DFT results

| formula | space group | system | method | remark | result |
|---|---|---|---|---|---|
| C17H15N3O4S | P-1 | Cl_O, 2i site at (0.48, 0.56, 0.74) | r2SCAN+rVV10 with HSE06 band edges | - | (0/−1) acceptor level below the conduction band 0.42 eV |
| ilmenite-type lithium metaniobate | R-3 | Ho_Li | r2SCAN with HSE06 band edges | further charges may be stable; 4f levels left out | (+2/0) transition level below the conduction band 0.97 eV |
| K3N11P6 | P4132 | K_i | r2SCAN with HSE06 band edges | - | (+1/0) donor level below the conduction band 0.30 eV |
| BaO21V8 | P-1 | W_V, 2i site at (0.46, 0.18, 0.08) | r2SCAN with HSE06 band edges | further charges may be stable | (+1/0) donor level below the conduction band 0.11 eV |